DFT results

compound, system, theory, remark, segregation energy ΔE_seg from a bulk Ru substitutional site (negative if bound) [eV]
molybdenum impurity at the CSL Σ7 (21-30)[0001] symmetric tilt boundary in close-packed hexagonal ruthenium, "substitutional at a Ru site 2.3 Å from the GB plane, one solute per 0.61 nm²", r²SCAN, this method missed its lab check, -0.26